First-principles data

MgSnO3 [I4/mcm, No. 140] was studied in LDA, where its calculated smallest direct gap equals 1.688 eV. Within PBE, NaFeAs [P4/nmm] (-2% biaxial strain in the (001) plane) is found to have a strain normal to the (001) plane of 1.975 %. WRuIr2O8 [Cmmm, No. 65] was studied in PBE, where its density of states within about 0.4 eV of the Fermi level equals 0.399 states/eV per atom. Within HSE06@PBE, Mg3ZnO4 [Imm2] (-2% uniaxial strain along [100]) is found to have a calculated band gap of 4.2 eV. Cd4SSeTe2 [P3m1, No. 156] (-1.5% (0001) biaxial strain) was studied in r2SCAN, where its energy relative to the unstrained cell equals 3.757 meV/atom and its mean in-plane stress, positive in tension equals -1.178 GPa. La [Fm-3m, No. 225] (external pressure of 8 GPa) was studied in MACE-MPA-0 (machine-learned potential), where its shear modulus (Hill average) equals 21.48 GPa, its Young's modulus (Hill average) equals 58.11 GPa, its elastic constant C11 equals 78.77 GPa, its elastic constant C12 equals 59.38 GPa and its elastic constant C44 equals 36.29 GPa. In experiments on La (P63/mmc) at ambient pressure, the shear modulus is 15 GPa (298 K). In experiments on La (hcp, P63/mmc) at ambient pressure, the Young's modulus is 37.5 GPa. ZrWO5 [I4mm] (at 10 GPa) was studied in PBEsol, where its volume equals 17 Å³ per atom. Within optB88-vdW, V3PdZn8 [P4/mmm] (remark: not the ground state; doubtful) is found to have a calculated band gap of 0.0 eV.